Simulation summary

According to r2SCAN+U, MgZnNiTi3O9 (No. 143) has an electron DOS effective mass of 9.1 mₑ, an effective density of states in the conduction band at room temperature of 6.9e+20 per cm³, a separation between the lowest conduction band and the next one of the same spin of 0.03 eV, an energy distance to the bottom of the conduction band of opposite spin of 0.05 eV, a hole effective mass m_p* of 10 mₑ and a density-of-states mass m_d* for holes of 8.8 mₑ.